Computed values

| Compound | Case | Method | Q_Bader of Ru (ground state) [e] | Atoms-in-molecules (AIM) charge on Ru with the core vacancy present and its charge counted [e] |
|---|---|---|---|---|
| Ru(0001), with a quarter layer of O in hcp hollows (2×2) | surface Ru atom (bonded to 9 Ru, and to C of the adsorbate; 1.2 Å below the adsorbate-free surface's top heavy atom) beside intact adsorbed HCHO, coverage 0.99 per nm² | r2SCAN on r2SCAN+rVV10 geometries | 0.11 | -0.22 |